low-density a-InGaZnO<sub>4</sub> (ρ = 4.75 g/cm³), O atom (bonded to 1 In, 1 Ga and 1 Zn; 3.12 Å from the defect) at an O vacancy holding one H (charge -1; as H on metal; the missing O was bonded to 1 In and 3 Zn; nearest metals Zn at 1.7 Å, In at 2.0 Å, Zn at 2.3 Å, Zn at 3.1 Å and Zn at 3.2 Å) | r²SCAN (remark: such values missed their lab check; a learned potential made the glass; it may ionize in a larger cell; metals trap two of the electrons, and in HSE06 such forms are almost never as stable as charge +1) | NQCC C_Q for ¹⁷O 4.57 MHz | electric-field-gradient (EFG) asymmetry η 0.65